Compound, System, Functional, Remark, Result
isolated system of one neutral magnesium atom and one neutral platinum atom, "lowest-lying state found, unrestricted orbitals", scalar-relativistic r2SCAN, "spin-contaminated, so the true ground state's may differ", net unpaired electron count at an internuclear distance of 1.2 Å 0.00; net unpaired electron count at an internuclear distance of 1.3 Å 0.00; net unpaired electron count at an internuclear distance of 1.4 Å 0.00; net unpaired electron count at an internuclear distance of 2.2 Å 0.00
isolated system of one neutral argon atom and one neutral rubidium atom, "lowest-lying state found, unrestricted orbitals", scalar-relativistic r2SCAN, -, net unpaired electron count at an internuclear distance of 0.5 Å 1; net unpaired electron count at an internuclear distance of 0.6 Å 1; net unpaired electron count at an internuclear distance of 0.7 Å 1; net unpaired electron count at an internuclear distance of 0.8 Å 1; net unpaired electron count at an internuclear distance of 0.9 Å 1; net unpaired electron count at an internuclear distance of 1 Å 3
an isolated pair of neutral Sc and Au atoms, "lowest electronic state found, spin-unrestricted", scalar-relativistic r2SCAN, -, net unpaired electron count at an internuclear distance of 0.3 Å 4; net unpaired electron count at an internuclear distance of 0.35 Å 0.00; net unpaired electron count at an internuclear distance of 0.4 Å 0.00; net unpaired electron count at an internuclear distance of 0.45 Å 0.00; net unpaired electron count at an internuclear distance of 0.5 Å 4; net unpaired electron count at an internuclear distance of 0.6 Å 4
isolated system of one neutral arsenic atom and one neutral bromine atom, "lowest-lying state found, unrestricted orbitals", scalar-relativistic r2SCAN, -, net unpaired electron count at an internuclear distance of 0.25 Å 2; net unpaired electron count at an internuclear distance of 0.3 Å 0.00; net unpaired electron count at an internuclear distance of 0.35 Å 0.00; net unpaired electron count at an internuclear distance of 0.4 Å 0.00; net unpaired electron count at an internuclear distance of 0.45 Å 0.00; net unpaired electron count at an internuclear distance of 0.5 Å 0.00
isolated system of one neutral argon atom and one neutral cesium atom, "lowest-lying state found, unrestricted orbitals", scalar-relativistic r2SCAN, -, net unpaired electron count at an internuclear distance of 0.7 Å 1; net unpaired electron count at an internuclear distance of 0.8 Å 1; net unpaired electron count at an internuclear distance of 0.9 Å 1; net unpaired electron count at an internuclear distance of 1 Å 1; net unpaired electron count at an internuclear distance of 1.1 Å 3; net unpaired electron count at an internuclear distance of 1.2 Å 3
isolated system of one neutral helium atom and one neutral iron atom, "lowest-lying state found, unrestricted orbitals", scalar-relativistic r2SCAN, -, net unpaired electron count at an internuclear distance of 0.25 Å 2; net unpaired electron count at an internuclear distance of 0.3 Å 2; net unpaired electron count at an internuclear distance of 0.35 Å 2; net unpaired electron count at an internuclear distance of 0.4 Å 2; net unpaired electron count at an internuclear distance of 0.45 Å 2; net unpaired electron count at an internuclear distance of 0.5 Å 2
isolated system of one neutral carbon atom and one neutral argon atom, "lowest-lying state found, unrestricted orbitals", scalar-relativistic CCSD(T), unlike r2SCAN's, net unpaired electron count at an internuclear distance of 0.1 Å 2
isolated system of one neutral sulfur atom and one neutral lead atom, "lowest-lying state found, unrestricted orbitals", scalar-relativistic PBE0, unlike r2SCAN's, net unpaired electron count at an internuclear distance of 0.45 Å 2
an isolated pair of neutral As and Ta atoms, "lowest electronic state found, spin-unrestricted", scalar-relativistic LDA, unlike r2SCAN's, net unpaired electron count at an internuclear distance of 1.3 Å 2; net unpaired electron count at an internuclear distance of 1.5 Å 0.00; net unpaired electron count at an internuclear distance of 2.2 Å 0.00
isolated system of one neutral magnesium atom and one neutral cobalt atom, "lowest-lying state found, unrestricted orbitals", scalar-relativistic LDA, unlike r2SCAN's, net unpaired electron count at an internuclear distance of 1.8 Å 1
isolated system of one neutral germanium atom and one neutral lead atom, "lowest-lying state found, unrestricted orbitals", scalar-relativistic LDA, unlike r2SCAN's, net unpaired electron count at an internuclear distance of 0.4 Å 2; net unpaired electron count at an internuclear distance of 0.45 Å 2; net unpaired electron count at an internuclear distance of 2 Å 0.00
homonuclear pair of neutral phosphorus atoms in isolation, "lowest-lying state found, unrestricted orbitals", scalar-relativistic CCSD(T), unlike r2SCAN's, net unpaired electron count at an internuclear distance of 0.5 Å 0.00
isolated system of one neutral aluminum atom and one neutral hafnium atom, "lowest-lying state found, unrestricted orbitals", scalar-relativistic r2SCAN, "spin-contaminated, so the true ground state's may differ", net unpaired electron count at an internuclear distance of 2.2 Å 3; net unpaired electron count at an internuclear distance of 2.4 Å 3
an isolated pair of neutral Ar and Tc atoms, "lowest electronic state found, spin-unrestricted", scalar-relativistic ωB97M-V, unlike r2SCAN's, net unpaired electron count at an internuclear distance of 0.35 Å 1; net unpaired electron count at an internuclear distance of 0.4 Å 1; net unpaired electron count at an internuclear distance of 1 Å 1; net unpaired electron count at an internuclear distance of 2 Å 3
isolated system of one neutral tellurium atom and one neutral rhenium atom, "lowest-lying state found, unrestricted orbitals", scalar-relativistic PBE0, unlike r2SCAN's, net unpaired electron count at an internuclear distance of 0.5 Å 3; net unpaired electron count at an internuclear distance of 1.8 Å 3; net unpaired electron count at an internuclear distance of 2 Å 3
an isolated pair of neutral Si and Ar atoms, "lowest electronic state found, spin-unrestricted", scalar-relativistic r2SCAN, -, net unpaired electron count at an internuclear distance of 0.9 Å 2; net unpaired electron count at an internuclear distance of 1 Å 2; net unpaired electron count at an internuclear distance of 1.1 Å 2; net unpaired electron count at an internuclear distance of 1.2 Å 2; net unpaired electron count at an internuclear distance of 1.3 Å 2; net unpaired electron count at an internuclear distance of 1.4 Å 2
isolated system of one neutral nitrogen atom and one neutral potassium atom, "lowest-lying state found, unrestricted orbitals", scalar-relativistic r2SCAN, -, net unpaired electron count at an internuclear distance of 0.35 Å 0.00; net unpaired electron count at an internuclear distance of 0.4 Å 0.00; net unpaired electron count at an internuclear distance of 0.45 Å 0.00; net unpaired electron count at an internuclear distance of 0.5 Å 0.00; net unpaired electron count at an internuclear distance of 0.6 Å 0.00; net unpaired electron count at an internuclear distance of 0.7 Å 0.00
isolated system of one neutral fluorine atom and one neutral nickel atom, "lowest-lying state found, unrestricted orbitals", scalar-relativistic r2SCAN, -, net unpaired electron count at an internuclear distance of 0.9 Å 1; net unpaired electron count at an internuclear distance of 1 Å 1; net unpaired electron count at an internuclear distance of 1.1 Å 1; net unpaired electron count at an internuclear distance of 1.2 Å 1; net unpaired electron count at an internuclear distance of 1.3 Å 1; net unpaired electron count at an internuclear distance of 1.4 Å 1
isolated system of one neutral magnesium atom and one neutral tellurium atom, "lowest-lying state found, unrestricted orbitals", scalar-relativistic Hartree-Fock, unlike r2SCAN's, net unpaired electron count at an internuclear distance of 0.25 Å 2; net unpaired electron count at an internuclear distance of 0.6 Å 2; net unpaired electron count at an internuclear distance of 2.4 Å 2
an isolated pair of neutral Ca and La atoms, "lowest electronic state found, spin-unrestricted", scalar-relativistic PBE0, unlike r2SCAN's, net unpaired electron count at an internuclear distance of 0.4 Å 3; net unpaired electron count at an internuclear distance of 0.45 Å 3; net unpaired electron count at an internuclear distance of 2.2 Å 1
isolated system of one neutral sodium atom and one neutral argon atom, "lowest-lying state found, unrestricted orbitals", scalar-relativistic Hartree-Fock, unlike r2SCAN's, net unpaired electron count at an internuclear distance of 0.3 Å 3
an isolated pair of neutral Ni and Ge atoms, "lowest electronic state found, spin-unrestricted", scalar-relativistic Hartree-Fock, unlike r2SCAN's, net unpaired electron count at an internuclear distance of 1.2 Å 4; net unpaired electron count at an internuclear distance of 1.3 Å 4; net unpaired electron count at an internuclear distance of 1.4 Å 4; net unpaired electron count at an internuclear distance of 1.5 Å 4; net unpaired electron count at an internuclear distance of 1.6 Å 4; net unpaired electron count at an internuclear distance of 1.8 Å 4
an isolated pair of neutral Mo and La atoms, "lowest electronic state found, spin-unrestricted", scalar-relativistic LDA, unlike r2SCAN's, net unpaired electron count at an internuclear distance of 0.6 Å 3
isolated system of one neutral osmium atom and one neutral lead atom, "lowest-lying state found, unrestricted orbitals", scalar-relativistic r2SCAN, -, net unpaired electron count at an internuclear distance of 1.8 Å 2; net unpaired electron count at an internuclear distance of 2 Å 2; net unpaired electron count at an internuclear distance of 2.2 Å 2
isolated system of one neutral neon atom and one neutral mercury atom, "lowest-lying state found, unrestricted orbitals", scalar-relativistic r2SCAN, -, net unpaired electron count at an internuclear distance of 0.25 Å 2; net unpaired electron count at an internuclear distance of 0.3 Å 2; net unpaired electron count at an internuclear distance of 0.35 Å 2; net unpaired electron count at an internuclear distance of 0.4 Å 2; net unpaired electron count at an internuclear distance of 0.45 Å 2; net unpaired electron count at an internuclear distance of 0.5 Å 2
isolated system of one neutral helium atom and one neutral beryllium atom, "lowest-lying state found, unrestricted orbitals", scalar-relativistic r2SCAN, -, net unpaired electron count at an internuclear distance of 2 Å 0.00; net unpaired electron count at an internuclear distance of 2.2 Å 0.00; net unpaired electron count at an internuclear distance of 2.4 Å 0.00; net unpaired electron count at an internuclear distance of 2.6 Å 0.00; net unpaired electron count at an internuclear distance of 2.8 Å 0.00; net unpaired electron count at an internuclear distance of 3 Å 0.00
isolated system of one neutral aluminum atom and one neutral xenon atom, "lowest-lying state found, unrestricted orbitals", scalar-relativistic r2SCAN, -, net unpaired electron count at an internuclear distance of 0.6 Å 1; net unpaired electron count at an internuclear distance of 0.7 Å 1; net unpaired electron count at an internuclear distance of 0.8 Å 1; net unpaired electron count at an internuclear distance of 0.9 Å 1; net unpaired electron count at an internuclear distance of 1 Å 1; net unpaired electron count at an internuclear distance of 1.1 Å 1
isolated system of one neutral lithium atom and one neutral cesium atom, "lowest-lying state found, unrestricted orbitals", scalar-relativistic CCSD(T), unlike r2SCAN's, net unpaired electron count at an internuclear distance of 1.6 Å 0.00; net unpaired electron count at an internuclear distance of 1.8 Å 0.00
isolated system of one neutral bromine atom and one neutral bismuth atom, "lowest-lying state found, unrestricted orbitals", scalar-relativistic ωB97M-V, unlike r2SCAN's, net unpaired electron count at an internuclear distance of 0.4 Å 2
isolated system of one neutral silicon atom and one neutral technetium atom, "lowest-lying state found, unrestricted orbitals", scalar-relativistic Hartree-Fock, unlike r2SCAN's, net unpaired electron count at an internuclear distance of 0.4 Å 3; net unpaired electron count at an internuclear distance of 1.2 Å 3; net unpaired electron count at an internuclear distance of 1.3 Å 3; net unpaired electron count at an internuclear distance of 1.4 Å 3
isolated system of one neutral zirconium atom and one neutral platinum atom, "lowest-lying state found, unrestricted orbitals", scalar-relativistic MP2, unlike r2SCAN's, net unpaired electron count at an internuclear distance of 0.35 Å 2; net unpaired electron count at an internuclear distance of 1.6 Å 0.00; net unpaired electron count at an internuclear distance of 1.8 Å 0.00; net unpaired electron count at an internuclear distance of 2 Å 0.00
an isolated pair of neutral N and Te atoms, "lowest electronic state found, spin-unrestricted", scalar-relativistic MP2, unlike r2SCAN's, net unpaired electron count at an internuclear distance of 1 Å 1